At the LDA on r²SCAN+rVV10 geometries level, a freestanding (011)-oriented HfO₂ thin film 8 cation layers thick, cut from the ferroelectric orthorhombic Pca2_1 phase (polar axis c, with 3 × (O replaced by 2 F) on each face per 37 Å² cell) (remark: not checked against measurements; includes the effect of the field from its faces' net charge) shows an energy relative to the bulk monoclinic (P21/c) phase and free HF and H2O at 0 K of -178.1 meV per cation.